{"compound": "α-quartz SiO2(0001) with 9.7 geminal silanols per nm²", "system": "etch step (*O)2Si(OH)2 + H2O(g) → (*O)Si(OH)3 + *OH (H2O breaking the Si-O back bond), 1.44 nm² cell", "method": "r2SCAN+rVV10", "zero-point correction to the activation barrier from the adsorbed state [eV]": -0.07, "ZPE correction to E_TS (referenced to separated reactants) [eV]": 0.02, "ZPE contribution to the adsorption energy of the unreacted adsorbed state [eV]": 0.1, "ΔE_ZPE for the reaction, from isolated reactants to product [eV]": 0.08}
{"compound": "chlorine-terminated Si(111) surface", "system": "reaction SiH3(g) + Cl* → SiH3Cl(g) (abstraction by a radical) at a surface Si atom, 1.15 nm² supercell", "method": "r2SCAN+rVV10", "zero-point energy correction to the activation barrier from the adsorbed state [eV]": 0.00, "ZPE contribution to the barrier height measured from the separated reactants [eV]": 0.02, "vibrational zero-point contribution to the adsorption energy ΔE_ads in the pre-reaction complex [eV]": 0.03, "ΔE_ZPE of reaction, separated products minus separated reactants [eV]": 0.09}